silanol-terminated SiO2 (α-cristobalite, (101) face) with 4.9 single ≡Si–OH sites per nm², surface O atom (bonded to Si, and to Hf of the adsorbate; 0.3 Å below the adsorbate-free surface's top heavy atom) beside the adsorbed product of the step O-HfCl3* + O → O-HfOCl2* + Cl (earlier: HfCl4 binds at O-H and loses Cl as HCl), areal coverage of 0.61 per square nanometer; r2SCAN+rVV10 (remark: the product may have lower forms); bond length O-Si 1.62 Å; bond length O-Hf (to the adsorbate) 1.92 Å